Calculated properties

- wurtzite GaN (P63mc), Cu on Ga's site, charge -1, spin 1/2, about Cs symmetry, nucleus: Ga with 4 N at 1.92 to 1.96 Å, 3.17 Å from the atom with the most spin, mean of 3 alike: DD-PBE0 on HSE06 geometries (remark: the isotropic part lacks core polarization) ⁶⁹Ga isotropic hyperfine coupling 15.9 MHz, ⁶⁹Ga anisotropic hyperfine parameter b (A∥ = a + 2b) 2.45 MHz